| Formula | Space group | Case | Theory | Result |
|---|---|---|---|---|
| cubic Ca3PbF8 | Pm-3m | Pb_Ca^×, 24 atoms/cell | PBE | average outward relaxation of the first-neighbor shell around the defect 0.108 Å; maximum change in position of a host atom 0.110 Å |
| trigonal Pt3S2Se4 | P-3m1 | - | PBE+D3(BJ) | lattice constant a 3.706 Å; cell length c 14.27 Å |